Computed values

Calculations on Ga15TcON15 in Cm with r²SCAN yield a magnetic moment of 0.0 μ_B/atom.

With r2SCAN+rVV10, we obtain for orthorhombic Mg₈Se₂S₅Cl₂ in Immm a magnetic moment of 0.0 μ_B/atom.

With HSE06+D3, we obtain for monoclinic PbSnS₂ in P2₁/c a magnetic moment of 0.0 μ_B/atom.

With r²SCAN, we obtain for Bi3Sc2Al3O12 in Ia-3d a magnetic moment of 0.0 μ_B/atom.

With r²SCAN, we obtain for tetragonal ZrSiSb in P4/nmm a magnetic moment of 0.0 μ_B/atom.

Calculations on triclinic LiBTeO₅ in P1̄ with r²SCAN yield a magnetic moment of 0.0 μ_B/atom.

Calculations on BaRu2Sb2 in I4/mmm with r2SCAN+rVV10 yield a magnetic moment of 0.0 μ_B/atom.

With HSE, we obtain for orthorhombic LiFeSiO₄ in Pnma a magnetic moment of 0.0 μ_B/atom.